DFT results

Task: estimate the PET-OMAD-S (machine-learned potential) result for a 2D form of CdCl2.
Answer: mean 2D Young's modulus 26.90 N/m

Q: What does DFT-PBE give for a 2D form of ZrSe2?
A: The mean 2D Young's modulus is 65.02 N/m.

Q: What does DFT-PBE give for a sheet of SnSe?
A: The mean 2D Young's modulus is 47.65 N/m.

Q: What does GFN1-xTB (tight binding) give for a sheet of GaN?
A: The mean 2D Young's modulus is 59.50 N/m.

Task: estimate the PET-OMAD-S+D3(BJ) (machine-learned potential) result for a 2D form of Sb2Te3.
Answer: mean 2D Young's modulus 36.56 N/m

Task: estimate the CHGNet 0.3.0 (machine-learned potential) result for a 2D form of GaS.
Answer: mean 2D Young's modulus 37.45 N/m

Q: What does BLYP give for a 2D form of WS2?
A: The mean 2D Young's modulus is 120.5 N/m.

Q: What does PET-OMAD-S (machine-learned potential) give for a 2D form of ordered NbS1.5Se0.5?
A: The mean 2D Young's modulus is 64.82 N/m.